First-principles data

r2SCAN predicts that Na₄Pm₃ErS₈ (R3̄m) has a CBM effective mass of 0.65 m_0.